Computed values

## Hf(HCl)NCl₂(ads) on HfN(100) with Hf/N termination
rev-vdW-DF2 results
minimum bond length from adsorbed-species hafnium to surface nitrogen: 2.12 angstrom
minimum Hf-Hf bond length between adsorbate and surface: 2.98 angstrom
minimum bond length from adsorbed-species chlorine to surface hafnium: 2.68 angstrom
minimum bond length from adsorbed-species nitrogen to surface hafnium: 2.01 angstrom
max. Hf-Cl bond length (adsorbate): 3.14 angstrom
Cl-H bond length of the adsorbed species: 1.36 angstrom

## Hf(OMe)4 adsorbed on bare TiN(100), intact molecule, surface coverage 0.86 nm^-2
rev-vdW-DF2 results
min. d(Hf–N), adsorbate Hf to surface N: 1.99 angstrom